{"formula": "substitutional gallium (Ga_Hf) near the interface in an amorphous HfO2-on-InGa3Zn2O8 stack, both layers amorphous", "case": "distance to interface 1 = 0.5 Å, in a-HfO2, O coordination number 6", "xc": "HSE06", "remark": "one site in one model", "net spin moment (charge state -1) [μB]": 0.00, "length of the Ga atom's shortest bond, to O (charge state -1) [Å]": 1.817, "intrinsic atomic orbital (IAO) charge of the Ga atom (charge state -1) [e]": 1.10}
{"formula": "Ti on Ga's site near the interface of amorphous Al2O3 on amorphous InGaZnO4", "case": "0.5 Å into the amorphous InGaZnO4 from interface 2, at a site bonded to 5 O", "xc": "HSE06", "remark": "one site in one model", "net spin moment (charge state +1) [μB]": 0.00, "length of the Ti atom's shortest bond, to O (charge state +1) [Å]": 1.808, "intrinsic atomic orbital (IAO) charge of the Ti atom (charge state +1) [e]": 1.56}
{"formula": "interstitial germanium close to the interface of a HfO2/SiO2 bilayer on (001)-oriented Si0.75Ge0.25 biaxially strained to the Si lattice constant", "case": "0.9 Å into the Si0.75Ge0.25 from interface 4, the lower (001) face of Si0.75Ge0.25 against SiO2, bonded to 3 O at charge +2, bonded to 2 Si at charge -1", "xc": "HSE06", "remark": "one site in one model", "net spin moment (charge state +1) [μB]": 1, "length of the Ge atom's shortest bond, to Si (charge state +1) [Å]": 2.298, "intrinsic atomic orbital (IAO) charge of the Ge atom (charge state +1) [e]": -0.14, "largest Hirshfeld spin of one atom, on Ge (charge state +1) [μB]": 0.46}
{"formula": "Si on Hf's site near the interface of amorphous HfO2 on amorphous InGaZn4O7", "case": "1.0 Å into the amorphous HfO2 from interface 1, at a site bonded to 7 O", "xc": "HSE06", "remark": "one site in one model", "net spin moment (charge state 0) [μB]": 0.00, "length of the Si atom's shortest bond, to O (charge state 0) [Å]": 1.625, "intrinsic atomic orbital (IAO) charge of the Si atom (charge state 0) [e]": 1.71}